Compound  Symmetry  Functional  Remark  Relative energy E_rel (reference: Pca21 structure) [meV per atom]
tetragonal hafnium dioxide  -  r²SCAN  doubtful: it includes the strain energy of another functional's geometry  26.68
rutile-type zirconium oxide  P42/mnm  r²SCAN+rVV10  doubtful: it includes the strain energy of another functional's geometry  62.56